crystal & symmetry & functional & magnetic moment [μB per atom] \\
\hline
cubic UHO & F4̄3m & r2SCAN & 1.00 \\